Simulation summary

Calculations on the sodium barium technetium hydride NaBa<sub>2</sub>TcH<sub>6</sub> [Fm-3m, no. 225] with r2SCAN yield a formation energy of -0.51 eV per atom.